DFT results

Al<sub>6</sub>AsSb<sub>5</sub> (space group #156)
functional: PBEsol
atomic volume: 28 Å^3/atom

Ba<sub>4</sub>BrFN<sub>2</sub> (space group #166)
functional: HSE06
Debye temperature (elastic): 221.0 K